When Li3PS4 (space group No. 215) is calculated with LDA+SOC (remark: doubtful: it includes the strain energy of another functional's geometry), the enthalpy of formation is -0.98 eV atom⁻¹.
When Ta2VRh (space group P4/mmm) is calculated with HSE06 (remark: without LO-TO splitting), the highest optical phonon frequency at Γ is 299 cm⁻¹.
When TiMo2RuN2 (space group Imm2) is calculated with r2SCAN, the enthalpy of formation is -0.54 eV atom⁻¹.
We ran PBEsol+SOC on AcCuTeO6 (space group No. 149) and found that its calculated E_g is 0.33 eV.
We ran HSEsol on Sc6Al2O (space group No. 225) and found that its calculated E_g is 0.00 eV.
When V2Pt3Zn (space group No. 123) (+1.5% uniaxial strain along [001], other dimensions held) is calculated with HSE06, the calculated E_g is 0.00 eV.
When ZrNbGe2Sb2 (space group No. 99) (-2% biaxial strain in the (001) plane) is calculated with r2SCAN (remark: without LO-TO splitting), the highest optical phonon frequency at Γ is 246 cm⁻¹.
When LiMgP (space group No. 166) is calculated with PBEsol, the electron band mass is 0.31 m_e.
We ran BEEF-vdW on rutile SnO2 (space group P42/mnm) (-0.8% uniaxial strain along [110]) (remark: without LO-TO splitting) and found that its highest optical phonon frequency at Γ is 712 cm⁻¹. Measurements on unstrained SnO2 (rutile, P42/mnm) find a highest zone-centre phonon of 777 cm⁻¹ (single crystal, B2g mode).
We ran HSE06 on CaAg5 (space group F-43m) and found that its cell volume per atom is 20.6 Å3/atom.
When chalcopyrite ZnGeAs2 (space group No. 122) (+3.6% biaxial strain in the (110) plane) is calculated with r2SCAN, the strain-induced change in total energy is 26.17 meV atom⁻¹ and the mean in-plane normal stress in the tension-positive convention is 4.903 GPa.
We ran EV93 on SrCa5O6 (space group No. 12) (remark: doubtful) and found that its electron band mass is 0.60 m_e.
We ran PBEsol on Co2NiMgN (space group No. 123) and found that its density of states within about 0.2 eV of the Fermi energy is 0.942 states/eV per atom, its spin polarization around the Fermi energy is 0.02 %, its G_H is 83.27 GPa, its Young's modulus E in the Hill approximation is 218.1 GPa, its elastic stiffness coefficient c11 is 324.6 GPa and its elastic stiffness coefficient c12 is 116.9 GPa.
When Na3Li3H4At2 (space group No. 21) is calculated with AM05 (remark: doubtful: it includes the strain energy of another functional's geometry), the excess enthalpy over a mechanical mixture of I4/mmm Na3H2At and I4/mmm Li3H2At is 4.465 meV atom⁻¹.
We ran MACE-MPA-0 (machine-learned potential) on SnGeO4 (space group No. 109) and found that its cell volume per atom is 11.2 Å3/atom.
When half-Heusler TiPtGe (-1% uniaxial strain along [001]) is calculated with PBEsol, the wavenumber of the lowest-lying optical phonon at the Brillouin zone centre (negative if imaginary) is 199.5 cm⁻¹.